1. amorphous Al2O3 with 7.2 OH per nm², carrying the product of O-H* + Ru(EtCp)(NC4H4) → O-Ru(EtCp)* + pyrrole, reaction Ru(EtCp)* + H2 → RuH(EtCp)* + H* (with that H on an atom that held the fragment), 1.11 nm² cell, gas at 10 Pa: transition-state theory on optB88-vdW//r²SCAN+rVV10 (remark: not checked against measurements; one patch of a glass that a learned potential made; the precursor's own reaction is doubtful; the reference surface relaxed to a lower form; the slab has a lower form) Arrhenius activation energy of the reaction from the adsorbed state (250 °C) 0.96 eV, log10 of the rate constant of the reaction from the adsorbed state in s⁻¹ (250 °C) 3.9, log10 of the forward rate per site in s⁻¹, ignoring the reverse reaction (250 °C) -6.1
2. clean Ru(0001), reaction Ru(acac)3 → Ru(acac)2* + acac* (Ru(acac)3 = tris(acetylacetonato)ruthenium) at a full inhibitor layer of bis(dimethylamino)dimethylsilane (bound by SiMe2(NMe2)2 → SiC6H17N2* + ½ H2; 1.9 per nm²), less one molecule per cell,, 1.57 nm² of surface per supercell: rev-vdW-DF2//r²SCAN+rVV10 (remark: not checked against measurements) reaction energy (from the separated reactants to the adsorbed products) -0.97 eV